InGaZnO4 (space group R3m) with 1.56% Br substitution on the O sublattice (7.7×10²⁰ cm⁻³), crystal with Ga and Zn in separate layers, periodic array of neutral dopants, site beside 1 Ga and 3 Zn, at the undoped r2SCAN lattice, no spin-orbit coupling
functional: r2SCAN
remark: not checked against measurements
Fermi level position above the CBM: 1.009 eV

ZnO (P63mc) with Hf on 6.25% of the Zn sites (2.6×10²¹ cm⁻³), periodic array of neutral dopants, at the undoped r2SCAN lattice, site symmetry 3m, no spin-orbit coupling
functional: HSE06 on r2SCAN geometries
remark: not checked against measurements; another form is close in energy, and other methods may prefer it
EF − EC (rigid-band approximation, undoped host at the same electron concentration): 2.430 eV
N(EF) of the undoped host with rigid bands filled to the same electron concentration: 4.8e+21 per eV per cm³